A Si atom (in C6H18ClInSbSi2; bonded to 3 C and Sb; one of 2 alike) of the adsorbed product of the step O-InCl2* + Sb(SiMe3)3 → O-InCl(Sb(SiMe3)2)* + SiMe3Cl (earlier: InCl3 monomer binds at O-H and loses Cl as HCl) on OH-terminated α-cristobalite SiO2(101) bearing 4.9 single Si–OH groups per square nanometer (coverage = 0.61/nm2) was studied in r2SCAN on r2SCAN+rVV10 geometries (remark: the product may have lower forms), where its ground-state QTAIM charge of Si equals 2.29 e.
A Ti atom (bonded to 4 I, and to Si of the surface) of intact adsorbed TiI4 on pristine p(2×2)-reconstructed Si(100) with buckled dimers (coverage = 0.85/nm2) was studied in r2SCAN ΔSCF on r2SCAN+rVV10 geometries (remark: not checked against measurements; at best metastable, as a reacted form is lower; less sure, as electrons probably drifted into a level that the hole pulls down; about the mean of a spin-split line; less sure for a transition metal in a compound), where its core-level Ti 2p3/2 binding-energy shift (relative to Ti bonded to 4 I in gaseous titanium tetraiodide) equals -2.92 eV and its final-state (screening) part of the Ti 2p3/2 shift (relative to Ti bonded to 4 I in gaseous titanium tetraiodide) equals -1.65 eV.
the elementary step SiH4* → SiH3* + H* on δ-phase Ni2Si(100) in the b < a < c axis setting (Ni termination) with Si pre-adsorbed at 13.4 per nm² (lateral cell area: 1.05 nm²) was studied in r2SCAN+rVV10//rev-vdW-DF2 (remark: the same calculation in rev-vdW-DF2 missed its lab check on clean surfaces' barriers; the surface itself rearranges; it binds differently on the clean surface), where its TS energy shift, covered minus clean surface, gas-referenced equals 2.00 eV.
Within DFT-r2SCAN, interstitial Ag diffusion in cubic calcium fluoride (path: the lowest for long-range travel, charge 0) (remark: not checked against measurements) is found to have a migration energy of 0.96 eV and a migration volume (positive if pressure raises the barrier) of -0.1 Å^3.
An O atom (bonded to 3 In; 3.84 Å from the defect) at an O vacancy (charge 0; the missing O was bonded to 4 In; nearest metals In at 1.7 Å, In at 2.0 Å, In at 2.3 Å, In at 2.7 Å and In at 3.4 Å) in In2O3 (amorphous) was studied in LAK on r2SCAN geometries (remark: such values missed their lab check; a learned potential made the glass), where its C_Q(¹⁷O) equals 5.01 MHz.
Within LAK on r2SCAN geometries, an O atom (neighbours Ga at 1.83 Å (which has 2 O), Zn at 1.87 Å (3 O), Zn at 1.98 Å (4 O); 2.76 Å from the defect) at an O vacancy holding one H (charge 0; as H on metal; the missing O was bonded to 2 Ga and 1 Zn; nearest metals Ga at 2.1 Å, Ga at 2.5 Å, Zn at 2.7 Å, Ga at 3.4 Å and In at 3.4 Å) in reduced-density amorphous InGaZnO4 (ρ = 5.24 g cm⁻³) (remark: not checked against measurements; a learned potential made the glass; this form is never the stable one in HSE06) is found to have a ¹⁷O isotropic hyperfine coupling constant of -71.0 MHz, a ¹⁷O hyperfine tensor eigenvalue closest to zero of -54.0 MHz, an intermediate-magnitude principal component of the oxygen-17 hyperfine interaction of -55.0 MHz and a largest-magnitude ¹⁷O A-tensor principal component of -106 MHz.
Within ωB97M-V/SMD//B3LYP-D4, the wet-etch step in which aqueous F⁻ breaks the Ge-O bond of the SiGe cluster model Ge(SiH3)3-OH (extra explicit waters: 3, etchant: 1 M, mechanism: associative) (remark: this method missed its lab check; no saddle was found, so a constrained structure stands in for it) is found to have a TS1 electronic energy relative to the free reactants (Ge-F bond forms) of -7.3 kJ/mol.
W substituting for In in zinc blende indium phosphide (zero net charge, N↑ − N↓ = 1) was studied in DFT-r2SCAN, where its distance between W and its 4 nearest P neighbours equals 2.36 Å.
An ordered monolayer of the thiol C12H23F3S (R-SH → RS* + H*, R = 12,12,12-trifluorododecyl, H* on a surface anion) on adsorbate-free AlN(10-10) was studied in optB88-vdW on rev-vdW-DF2 geometries (remark: not checked against measurements; a small difference, which magnifies errors), where its grafting energy per additional molecule between grafting densities of 2.59 and 3.24 nm⁻² (negative = favourable) equals -4.6 eV and its grafting energy per additional molecule between grafting densities of 3.24 and 4.32 nm⁻² (negative = favourable) equals -4.3 eV.
aqueous-phase [CuF2(H2O)4]+ (octahedral, S = 1) was studied in ωB97M-V/SMD//B3LYP-D4 with no outer waters, where its Cu charge in Knizia's intrinsic atomic orbital scheme equals 1.82 e, its mean IAO charge of the coordinated fluorine atoms equals -0.70 e, its mean IAO charge of the aqua ligands equals 0.14 e, its IAO partial charge of the most positively charged hydrogen atom equals 0.448 e and its atomic spin population of copper equals 1.14.
zinc-doped SiGe (F-43m) with a dopant concentration of 3.7×10²⁰ atoms/cm³ (1.56% of the germanium replaced) (ordered-alloy model without spin-orbit coupling, periodic arrangement of neutral dopant atoms, undoped bulk r2SCAN cell dimensions) was studied in LAK on r2SCAN geometries (remark: not checked against measurements), where its valence band maximum minus Fermi energy for the pristine crystal with an equal number of holes in the rigid-band picture equals 0.289 eV and its density of states at the Fermi energy for a rigid-band model of the pristine host with equal hole density equals 4.1e+21 per eV per cm³.
Within DFT-r2SCAN, an H atom (neighbours In at 1.91 Å (which has 4 O), In at 2.05 Å (5 O); nearest O at 2.70 and 2.85 Å) at an O vacancy holding one H (charge 0; as H on metal; the missing O was bonded to 3 In; nearest metals In at 1.9 Å, In at 2.3 Å, In at 2.8 Å, In at 3.1 Å and Ga at 3.1 Å) in amorphous 4:1:1 indium-gallium-zinc oxide (remark: a learned potential made the glass; the structure isn't a minimum in HSE06; this form is never the stable one in HSE06) is found to have a s-projected atomic spin population (PAW sphere) of 0.005 electrons.